Within MVS, a slab cut parallel to the (010) plane of ZnSc₃Mg (thickness ≈ 10 Å, indexed as {001} in the underlying tetragonal cell) is found to have a computed energy band gap of 0.00 eV.
RuAsSe (P2₁/c, monoclinic) was studied in HSE06, where its computed energy band gap equals 1.22 eV.
CdPd₂Ce₂ (P4/mbm, tetragonal) was studied in HSE06, where its computed energy band gap equals 0.00 eV.
A (110) slab of Cu₂AgMg₃ (P4/mmm, tetragonal) (t_film = 6.6 Å) was studied in HSE06, where its computed energy band gap equals 0.00 eV.